Calculated properties

- O-decorated V_S near the interface between amorphous SiO2 and monolayer MoS2, z = 1.5 Å into the MoS2 monolayer, with z = 0 at interface 1: HSE06+D3(BJ) (remark: one site in one model; a broken-symmetry spin state; not checked against measurements) binding energy relative to a free O atom, positive if bound, Fermi level at the conduction-band bottom of 1L MoS2 6.17 eV
- Si dangling bond (backed by two N and one O) with added O near the interface of Si4O5N2 on Si(001), a-Si4O5N2 side of interface 1, d = 4.1 Å: HSE06 (remark: one site in one model; the site was built around H, so may be tight; a lower structure may be missing; the passivant also bonds to other atoms; its rebonding leaves an atom further out short of a bond; not checked against measurements) E_bind of O (isolated-atom reference, positive = stable against loss of the atom), same charge +1 with and without the atom 6.71 eV, E_bind of O (isolated-atom reference, positive = stable against loss of the atom), same charge 0 with and without the atom 6.38 eV, E_bind of O (isolated-atom reference, positive = stable against loss of the atom), same charge -1 with and without the atom 6.70 eV, O binding energy with respect to the isolated atom, Fermi energy at the valence-band edge of Si (positive if binding is favourable) 6.60 eV, O binding energy with respect to the isolated atom, Fermi energy at the centre of the Si band gap (positive if binding is favourable) 6.38 eV, O binding energy with respect to the isolated atom, Fermi energy at the conduction-band edge of Si (positive if binding is favourable) 6.52 eV
- Ga dangling bond with three N back-bonds plus an added O atom near the interface between Si3N4 and the polar faces of GaN, 0.6 Å deep in GaN, interface 1, Ga-face (0001) GaN/Si3N4: HSE06 (remark: one site in one model; the site was built around H, so may be tight; a lower structure may be missing; the passivant also bonds to other atoms; not checked against measurements) binding energy relative to an isolated O atom (positive if bound) with the Fermi level at the valence band maximum of GaN 2.19 eV, energy cost of removing the bound O as a free atom with EF at mid-gap of GaN 5.40 eV
- Si dangling bond (backed by three O) with added O near the interface of nitrided SiO2 on Si(001), a-SiO2 side of interface 1, d = 5.9 Å: HISS (remark: one site in one model; the site was built around H, so may be tight; a lower structure may be missing; the passivant also bonds to other atoms; not checked against measurements) E_bind of O (isolated-atom reference, positive = stable against loss of the atom), same charge -1 with and without the atom 7.74 eV, O binding energy with respect to the isolated atom, Fermi energy at the valence-band edge of Si (positive if binding is favourable) 5.12 eV, O binding energy with respect to the isolated atom, Fermi energy at the centre of the Si band gap (positive if binding is favourable) 6.20 eV, O binding energy with respect to the isolated atom, Fermi energy at the conduction-band edge of Si (positive if binding is favourable) 6.91 eV
- Si dangling bond (backed by three O) with added O near the interface of SiO2 on Si0.75Ge0.25(001) strained to Si, a-SiO2 side of interface 2, d = 3.6 Å: r2SCAN (remark: one site in one model; a lower electronic state wasn't relaxed; the site was built around H, so may be tight; a lower structure may be missing; the passivant also bonds to other atoms; not checked against measurements) E_bind of O (isolated-atom reference, positive = stable against loss of the atom), same charge -1 with and without the atom 7.21 eV